DFT results

MoSi6Ti2 [C222] | GGA-PBEsol | volume per atom 13.6 Å³ per atom